## monoclinic AgCNS [C2/c]
r2SCAN meta-GGA results
mean shortest distance from Ag to any other atom: 2.123 Å